DFT results

formula; symmetry; theory; calculated density [g/cm^3]; E_hull (compound itself excluded from the hull) [meV/atom]; atomisation energy per atom [eV per atom]; DOS at the Fermi level [per eV per atom]
Y6CoBi2; No. 44; r2SCAN+rVV10; 6.71; 13; 4.58; 0.47
La3Ag4Si4; Immm; r²SCAN; 6.60; 29; 4.36; 0.42